formula  space group  system  method  result  measured
Li2In2SiS6  Cc  -  DFT-r2SCAN  slope of E_g versus pressure -1.7 meV/GPa; computed change in band gap per unit volumetric strain 0.05 eV; computed rate of change of the minimum vertical gap with the natural logarithm of volume 0.05 eV; bulk modulus 29.7 GPa  -
Ga2Au2Mg2Ca  R-3m  -  DFT-r2SCAN  real part ε_1 of the complex permittivity for 633 nm light -7.8; Im(ε) at 633 nm 6.7  -
C7H5BrN2S  P-1  -  r2SCAN+rVV10  effective mass of holes in a direction inclined at 16° to [1−10] 3.3 mₑ; effective mass of holes in a direction inclined at 10° to [101] 9.8 mₑ; effective mass of holes in a direction inclined at 15° to [110] 23 mₑ  -
YCa3  P-6m2  -  DFT-r2SCAN  Y 4d electron count per atom (filled states) 2.2; normalized first moment of the occupied Y 4d projected density of states about E_F -0.77 eV  -
NiMg3Y4  P4/mmm  -  DFT-r2SCAN  Y 4d electron count per atom (filled states) 2.4; normalized first moment of the occupied Y 4d projected density of states about E_F -1.36 eV; Ni 3d electron count per atom (filled states) 8.9; normalized first moment of the occupied Ni 3d projected density of states about E_F -1.73 eV  -
GaGeF5  Immm  -  DFT-r2SCAN  cell volume per atom 14.2 Å^3/atom  -
Al9Ga4Sc11  Cmmm  -  DFT-r2SCAN  principal component of the electric field gradient at the gallium site 1.28 ×10²¹ V/m²; EFG asymmetry parameter η at the Ga site 0.93; unsigned quadrupole coupling constant (QCC) of Ga 5.29 MHz; highest Ga NQR frequency 3.00 MHz  -
Ni2As  Cmc21  -  DFT-r2SCAN  Ni–As nearest-neighbor distance 2.28 Å  -
Ag3SbF8  C222  -  r2SCAN+rVV10 shifted to the HSE06 gap  photon energy at which the direct absorption coefficient reaches 1 μm⁻¹ 3.33 eV; computed excess of the optical onset over the energy gap 0.37 eV; photon energy at which the direct absorption coefficient reaches 10 μm⁻¹ 5.21 eV; linear absorption coefficient (direct transitions, 589 nm) 0.00 per μm; ideal solar conversion efficiency of a 0.5 micron thick PV cell without phonon-assisted absorption 2.9 %  -
SnY2F8  C2/m  recoil-free γ-ray resonance absorption by tin-119  DFT-r2SCAN  Sn isomer shift δ (vs. CaSnO3 or SnO2) 4.74 mm/s; nuclear quadrupole splitting of Sn -0.40 mm/s; principal component of the electric field gradient at the tin site 4.72 ×10²¹ V/m²; EFG asymmetry parameter η at the Sn site 0.42  -
Cu6Br5Cl  P3m1  -  r2SCAN+rVV10 shifted to the HSE06 gap  computed excess of the optical onset over the energy gap 0.05 eV; photon energy at which the direct absorption coefficient reaches 10 μm⁻¹ 4.65 eV; linear absorption coefficient (direct transitions, 589 nm) 0.00 per μm; ideal solar conversion efficiency of a 0.5 micron thick PV cell without phonon-assisted absorption 8.6 %  -
InI2Br  P-1  -  r2SCAN+rVV10  computed bandgap 2.14 eV  -
PdIr2Zr  P4/mmm  -  DFT-r2SCAN  cell volume per atom 15.6 Å^3/atom  -
Ga3Ca3SbSi2O14  P321  -  DFT-r2SCAN  energy above hull (E_hull) 0.0 meV atom⁻¹; cohesion energy 5.58 eV per atom; mass density 4.28 g/cm3; formation energy E_f calculated with spin–orbit coupling (SOC) -2.686 eV per atom  -
BaRh2P4O14  P-1  -  DFT-r2SCAN  B/G 1.24; v_l 5.72 km/s; transverse wave speed c_T 3.57 km/s; v_m 3.93 km/s; Debye temperature θ_D 495 K; κ_L,min 1.3 W/(m·K)  -
HgAgKBr4  P21/m  -  r2SCAN+rVV10  mean K Bader volume 22.2 Å3; mean Ag Bader volume 22.3 Å3; mean Hg Bader volume 23.2 Å3; mean Br Bader volume 36.3 Å3  -
AuCo2Si4  R-3m  -  DFT-r2SCAN  compression modulus 162 GPa  -
BiGd3O4Cl4  Amm2  -  DFT-r2SCAN  Gd 5d electron count per atom (filled states) 1.2; barycentre of the filled part of the Gd 5d band referenced to the valence band edge E_v -2.51 eV; Gd 4f electron count per atom (filled states) 7.1; barycentre of the filled part of the Gd 4f band referenced to the valence band edge E_v -2.83 eV; Bi 6s electron count per atom (filled states) 1.8; barycentre of the filled part of the Bi 6s band referenced to the valence band edge E_v -7.77 eV  -
indium metaphosphate  Cc  -  r2SCAN shifted to the HSE06 gap  n_b(589 nm) 1.59; n(589 nm) at 56° from c 1.59; real part of the refractive index at 589 nm with the electric field 18° off the a axis 1.60  -
Ba3TlI2  Immm  -  r2SCAN+rVV10  cell volume per atom 44.2 Å^3/atom  -
NaCl-type gadolinium(III) nitride  -  -  DFT-r2SCAN  spontaneous magnetization 2.65 T; electron spin polarisation at ε_F 100 %  saturation moment per atom = 3.3 μB (0 K)
Cu2ScSb2O4Se2  I4/mmm  -  r2SCAN+rVV10  wavelength at the reflectance minimum 500 nm; reflectance R(λ_dip) 27 %  -
C16H26B2N2O8  P1  -  r2SCAN+rVV10  C11 30.3 GPa; C12 7.2 GPa; C13 23.7 GPa; C22 18.5 GPa; C23 9.8 GPa; C33 42.0 GPa  -
IrTi2S6  C2/m  -  r2SCAN+rVV10  avg. Im ε_inter for λ from 800 to 2500 nm 12  -